DFT results

monoclinic silver mercury iridium fluoride Ag2HgIrF8 in P2/m, No. 10 by r2SCAN -> total magnetic moment per atom 0.00 μB/atom
orthorhombic intermetallic Ag5Zn2Sn in Immm, No. 71 by r2SCAN -> ⟨V_Bader⟩(Ag) 18.0 Å^3, ⟨V_Bader⟩(Zn) 14.2 Å^3, ⟨V_Bader⟩(Sn) 23.1 Å^3
monoclinic Ag7SeS3 in Cm, No. 8 by r2SCAN -> formation energy per atom -0.08 eV atom⁻¹
monoclinic intermetallic Mg8Pd2In in C2/m, No. 12 by r2SCAN -> minimum magnesium–palladium bond distance d_min 2.67 angstrom, minimum magnesium–indium bond distance d_min 2.94 angstrom
YSc4Ru5 in P4/mmm by r2SCAN -> bulk resistivity times mean free path along the axis where the product is largest 9.11 ×10⁻¹⁶ Ω m²
Rb3Mg2SnBr9 in P-3m1 by HSE06 -> theoretical lowest direct bandgap 3.71 eV, theoretical SOC-corrected band gap 3.04 eV, theoretical minimum vertical band gap in the presence of SOC 3.65 eV
NpPuN3 in C2/m, 237Np Mössbauer spectrum by r2SCAN -> neptunium isomer shift referenced to NpAl2 -34 mm/s
Tl2Co3F8 in C2/m by r2SCAN+U+rVV10 -> conduction-band effective mass 1.30 m0
tetragonal intermetallic V2Co9Ni in P4/mmm, No. 123 by r2SCAN -> mean imaginary part of the interband dielectric function from 800 to 2500 nm 60
orthorhombic barium vanadium nitride Ba2VN3 in Cmce, No. 64 by r2SCAN -> splitting of the top two valence bands 0.07 eV
orthorhombic intermetallic La6MgAg5 in Immm, No. 71 by r2SCAN -> bulk modulus B 50 GPa
triclinic lead manganese chromium oxide Pb2Mn2CrO9 in P-1, No. 2 by r2SCAN+U -> Cr-site Vzz -1.60 ×10²¹ V/m², EFG asymmetry parameter η at the Cr site 0.75, magnitude of the Cr quadrupole coupling constant 5.79 MHz, highest Cr NQR frequency 3.16 MHz